Calculated properties

According to r2SCAN, Hf2IrMn (Fm-3m, #225) has a shortest Hf–Ir distance of 2.78 Å and a shortest Hf–Mn distance of 2.78 Å.
According to r2SCAN, ClF2GeK (P21/m, #11) has a shortest Ge–F distance of 1.83 Å, a shortest Ge–Cl distance of 2.40 Å and a shortest K–F distance of 2.72 Å.
According to r2SCAN+rVV10, DyHoNa2Te4 (P2/m, #10) has a shortest Ho–Te distance of 3.06 Å, a shortest Dy–Te distance of 3.07 Å and a shortest Na–Te distance of 3.20 Å.
According to r2SCAN, Pd4Pt5Al4 (I4/m) has a shortest Pt–Al distance of 2.52 Å and a shortest Pd–Al distance of 2.55 Å.
According to r2SCAN+rVV10, As2FrS4 (P-1, #2) has a smallest sulfur–sulfur separation d_min of 2.09 Å, a shortest As–S distance of 2.22 Å and a shortest Fr–S distance of 3.45 Å.
According to r2SCAN+rVV10, ordered Hg0.5Zn0.5SnSb2 (I-4, #82) has a shortest Zn–Sb distance of 2.64 Å, a shortest Hg–Sb distance of 2.79 Å and a shortest Sn–Sb distance of 2.82 Å.
At the r2SCAN+rVV10 level, F3N3S3 (R-3, #148) shows a shortest N–S distance of 1.60 Å and a shortest S–F distance of 1.64 Å.
At the r2SCAN level, Pt9SbZn2 (P4/mmm, #123) shows a shortest Pt–Zn distance of 2.73 Å, a smallest platinum–platinum separation d_min of 2.75 Å and a shortest Pt–Sb distance of 2.78 Å.
At the r2SCAN level, MgPd3Ga2 (P-3m1) shows a shortest Pd–Ga distance of 2.58 Å and a shortest Mg–Pd distance of 2.68 Å.
According to r2SCAN+rVV10, Rb4S8SbY3 (R-3m, #166) has a shortest Y–S distance of 2.76 Å, a shortest Sb–S distance of 2.77 Å and a shortest Rb–S distance of 3.29 Å.
At the r2SCAN level, Mg2RhSn (P63/mmc, #194) shows a shortest Rh–Sn distance of 2.61 Å and a shortest Mg–Rh distance of 2.82 Å.
At the r2SCAN+U level, Co2MgO8V2 (C2/m, #12) shows a shortest V–O distance of 1.70 Å, a shortest Mg–O distance of 2.04 Å and a shortest Co–O distance of 2.06 Å.